DFT results

Formula; Space group; Functional; Volume [Å³ per atom]
trigonal Bi5GaSe4Te5; P3m1, #156; GFN1-xTB (tight binding); 28